| crystal | functional | formation energy with the atom's chemical potential taken in crystalline Si [eV] |
|---|---|---|
| Si migration along the Si⁰–Si²⁺–O path at the Si(001)/SiO2 interface (model A, entry 22, Si–Si = 2.38 Å, ∠Si–O–Si = 139°) | HSE06 (VASP, on relaxed structures, arrangements: 3) | 3.92 |